PBEsol on HSE06 geometries run on zinc-blende gallium arsenide, Au_Ga, charge 0, spin 1, about C3v symmetry (remark: the ground state is unsure; sensitive to the k-mesh) finished: total spin population on the As atoms = 1.43 electrons, total spin population on the Au atoms = 0.27 electrons, total spin population on the Ga atoms = 0.31 electrons